At the PET-OMat-S (machine-learned potential) level, CuAu-ordered GaSb0.5As0.5 shows a mixing energy relative to GaAs and GaSb in the F-43m structure of 26.77 meV per atom. At the r2SCAN level, ordered GaSb0.75As0.25 [#215] (remark: doubtful: it includes the strain energy of another functional's geometry) shows a mixing energy relative to GaAs and GaSb in the F-43m structure of 23.93 meV per atom. At the PBE level, Ga4SbAs3 [P-43m] (remark: doubtful: it includes the strain energy of another functional's geometry) shows a mixing energy relative to GaAs and GaSb in the F-43m structure of 22.01 meV per atom.